Calculated properties

* Pt2GeSi2 (P21/m): r2SCAN energy width ΔE of the hyperbolic window 0.00 eV, average interband ε₂ between 800 and 2500 nm 33
* tetragonal Fe3Co5 intermetallic (No. 123): r2SCAN energy width ΔE of the hyperbolic window 0.00 eV, average interband ε₂ between 800 and 2500 nm 13
* tetragonal Mg4NiBi2 intermetallic (No. 140): r2SCAN energy width ΔE of the hyperbolic window 0.00 eV, average interband ε₂ between 800 and 2500 nm 52
* tetragonal La2YNi2 intermetallic (No. 127): r2SCAN energy width ΔE of the hyperbolic window 0.00 eV, average interband ε₂ between 800 and 2500 nm 47
* tetragonal ordered Ba0.5Ca0.5Zn (No. 123): r2SCAN energy width ΔE of the hyperbolic window 0.00 eV, average interband ε₂ between 800 and 2500 nm 34
* hexagonal ordered Mg2.5Zn0.5In (No. 194): r2SCAN energy width ΔE of the hyperbolic window 0.00 eV, average interband ε₂ between 800 and 2500 nm 39
* rhombohedral silver cobalt telluride AgCoTe2 (No. 166): r2SCAN+rVV10 energy width ΔE of the hyperbolic window 0.07 eV, average interband ε₂ between 800 and 2500 nm 7.0
* tetragonal NbMo4Cr intermetallic (No. 123): r2SCAN energy width ΔE of the hyperbolic window 0.00 eV, average interband ε₂ between 800 and 2500 nm 50
* orthorhombic copper gallium selenide Cu2GaSe3 (No. 44): r2SCAN energy width ΔE of the hyperbolic window 0.00 eV, average interband ε₂ between 800 and 2500 nm 7.7
* MgIrGa5 (P4/mmm): r2SCAN energy width ΔE of the hyperbolic window 0.00 eV, average interband ε₂ between 800 and 2500 nm 41
* tetragonal strontium magnesium germanide SrMg6Ge2 (No. 123): r2SCAN energy width ΔE of the hyperbolic window 0.00 eV, average interband ε₂ between 800 and 2500 nm 29
* CaLaB12 (P4/mmm): r2SCAN energy width ΔE of the hyperbolic window 0.00 eV, average interband ε₂ between 800 and 2500 nm 3.9
* LuNi2Be3 (P6/mmm): r2SCAN energy width ΔE of the hyperbolic window 0.00 eV, average interband ε₂ between 800 and 2500 nm 34
* tetragonal La3Y intermetallic (No. 139): r2SCAN energy width ΔE of the hyperbolic window 0.00 eV, average interband ε₂ between 800 and 2500 nm 52
* orthorhombic Cu6Zn5Ga intermetallic (No. 65): r2SCAN energy width ΔE of the hyperbolic window 0.00 eV, average interband ε₂ between 800 and 2500 nm 5.7
* orthorhombic LaAg2Al10 intermetallic (No. 69): r2SCAN energy width ΔE of the hyperbolic window 0.00 eV, average interband ε₂ between 800 and 2500 nm 82